According to PBEsol, the (100) surface of UCu2Si2 (I4/mmm) (5.8 Å film) has a density of electronic states g(E) within roughly 0.2 eV on either side of the Fermi level of 1.574 states/eV per atom and a spin polarization P close to the Fermi level of 61.06 %. According to r2SCAN, Pt4Ag (I4/m, #87) has a density of electronic states g(E) within roughly 0.2 eV on either side of the Fermi level of 1.100 states/eV per atom. According to PBEsol, a (10-10)-oriented slab of Pd2AuCuSn4 (thickness ≈ 11 Å, In substituted for the outermost Sn) (remark: doubtful) has a density of electronic states g(E) within roughly 0.2 eV on either side of the Fermi level of 0.387 states/eV per atom. According to LDA, a (11-20) slab of Ta2NbWC2 (P3m1, #156) (7.7 Å thick film) has a density of electronic states g(E) within roughly 0.2 eV on either side of the Fermi level of 0.712 states/eV per atom. According to PBEsol, a (010) slab of FeRhS4 (P21/c, #14) (8.2 Å thick film) has a density of electronic states g(E) within roughly 0.2 eV on either side of the Fermi level of 0.511 states/eV per atom. At the r2SCAN level, a (11-20) slab of ScZrPSe (R3m, #160) (9.2 Å thick film) shows a density of electronic states g(E) within roughly 0.2 eV on either side of the Fermi level of 0.569 states/eV per atom. At the rev-vdW-DF2 level, a (110) slab of CsCl-type LiTl (16.9 Å thick film) shows a density of electronic states g(E) within roughly 0.2 eV on either side of the Fermi level of 0.356 states/eV per atom. At the HISS level, the (110) surface of NbRuNiAl (F-43m) (8.6 Å film) shows a density of electronic states g(E) within roughly 0.2 eV on either side of the Fermi level of 0.415 states/eV per atom. According to LDA, a (001) slab of VGa2Al8 (P-1, #2) (20.8 Å thick film) has a density of electronic states g(E) within roughly 0.2 eV on either side of the Fermi level of 0.548 states/eV per atom. According to MGGAC, a (10-10) slab of ReB2-type RuB2 (P63/mmc, #194) (7.5 Å thick film) (remark: doubtful) has a density of electronic states g(E) within roughly 0.2 eV on either side of the Fermi level of 0.260 states/eV per atom. At the rVV10 level, a two-dimensional structure of RhMn3Te8 (R-3m, #166) (1-layer) shows a density of electronic states g(E) within roughly 0.2 eV on either side of the Fermi level of 0.339 states/eV per atom and a max. atomic spin moment ms of 2.960 Bohr magnetons. At the BEEF-vdW level, a (10-11) slab of hcp Ag (4.4 Å thick film) shows a density of electronic states g(E) within roughly 0.2 eV on either side of the Fermi level of 0.314 states/eV per atom.